crystal, space group, theory, result
ZrCu2Cd, Fm-3m, DFT-r2SCAN, avg. Bader charge (Zr) 1.49 e; avg. Bader charge (Cu) -0.64 e; avg. Bader charge (Cd) -0.21 e
C15 ThRu2, -, DFT-r2SCAN, avg. Bader charge (Th) 1.46 e; avg. Bader charge (Ru) -0.73 e
orthorhombic AgC3O4N, Pbca, DFT-r2SCAN, avg. Bader charge (Ag) 0.82 e; avg. Bader charge (C) 0.77 e; avg. Bader charge (O) -0.84 e; avg. Bader charge (N) 0.25 e
ScCo3Ge2, P6/mmm, DFT-r2SCAN, avg. Bader charge (Sc) 1.64 e; avg. Bader charge (Co) -0.36 e; avg. Bader charge (Ge) -0.28 e
monoclinic YSn3S6, P21/m, DFT-r2SCAN, avg. Bader charge (Y) 2.02 e; avg. Bader charge (Sn) 1.35 e; avg. Bader charge (S) -1.01 e
rhombohedral La6RuRhIn2, R-3, DFT-r2SCAN, avg. Bader charge (La) 1.18 e; avg. Bader charge (Ru) -1.67 e; avg. Bader charge (Rh) -1.65 e; avg. Bader charge (In) -1.88 e
KCe(NH2)4, C2/c, DFT-r2SCAN, avg. Bader charge (K) 0.84 e; avg. Bader charge (Ce) 2.10 e; avg. Bader charge (N) -1.37 e; avg. Bader charge (H) 0.32 e
hexagonal SrRh4B, P6/mmm, DFT-r2SCAN, avg. Bader charge (Sr) 1.37 e; avg. Bader charge (Rh) -0.35 e; avg. Bader charge (B) 0.04 e
tetragonal LaPd4Ga8, I4/mmm, DFT-r2SCAN, avg. Bader charge (La) 1.47 e; avg. Bader charge (Pd) -0.68 e; avg. Bader charge (Ga) 0.16 e
rhombohedral Na3Ni3IO8, R-3m, r²SCAN+U, avg. Bader charge (Na) 0.87 e; avg. Bader charge (Ni) 1.30 e; avg. Bader charge (I) 3.54 e; avg. Bader charge (O) -1.26 e
rhombohedral BiZnO3, R3, DFT-r2SCAN, avg. Bader charge (Bi) 2.22 e; avg. Bader charge (Zn) 1.38 e; avg. Bader charge (O) -1.20 e
tetragonal Hf2MoRu, P4/mmm, DFT-r2SCAN, avg. Bader charge (Hf) 1.31 e; avg. Bader charge (Mo) -1.05 e; avg. Bader charge (Ru) -1.57 e
La2MgIrO6, P21/c, DFT-r2SCAN, avg. Bader charge (La) 2.15 e; avg. Bader charge (Mg) 1.76 e; avg. Bader charge (Ir) 1.70 e; avg. Bader charge (O) -1.29 e
Co3Ir2, R-3m, DFT-r2SCAN, avg. Bader charge (Co) 0.27 e; avg. Bader charge (Ir) -0.40 e
monoclinic FrTiSe2, C2/c, r²SCAN+rVV10, avg. Bader charge (Fr) 0.82 e; avg. Bader charge (Ti) 1.51 e; avg. Bader charge (Se) -1.17 e
SrHfAs2, R3m, r²SCAN+rVV10, avg. Bader charge (Sr) 1.38 e; avg. Bader charge (Hf) 1.88 e; avg. Bader charge (As) -1.63 e
rhombohedral Ag4Mn3O8, R32, r²SCAN+U, avg. Bader charge (Ag) 0.65 e; avg. Bader charge (Mn) 1.98 e; avg. Bader charge (O) -1.07 e
V2NiPd8, C2/m, DFT-r2SCAN, avg. Bader charge (V) 1.22 e; avg. Bader charge (Ni) 0.34 e; avg. Bader charge (Pd) -0.35 e
orthorhombic K2AsTe2, Pnma, r²SCAN+rVV10, avg. Bader charge (K) 0.80 e; avg. Bader charge (As) -0.05 e; avg. Bader charge (Te) -0.78 e
rhombohedral InGe6Se8, R-3, r²SCAN+rVV10, avg. Bader charge (In) 1.22 e; avg. Bader charge (Ge) 0.65 e; avg. Bader charge (Se) -0.64 e
triclinic Ba3Ga4O9, P-1, DFT-r2SCAN, avg. Bader charge (Ba) 1.61 e; avg. Bader charge (Ga) 1.89 e; avg. Bader charge (O) -1.38 e
Tl2O, R-3m, r²SCAN+rVV10, avg. Bader charge (Tl) 0.59 e; avg. Bader charge (O) -1.18 e
triclinic BaSr2CuF8, P-1, r²SCAN+U, avg. Bader charge (Ba) 1.71 e; avg. Bader charge (Sr) 1.72 e; avg. Bader charge (Cu) 1.40 e; avg. Bader charge (F) -0.82 e
monoclinic Th(SeO3)(SeO4), P21/c, DFT-r2SCAN, avg. Bader charge (Th) 2.97 e; avg. Bader charge (Se) 2.59 e; avg. Bader charge (O) -1.16 e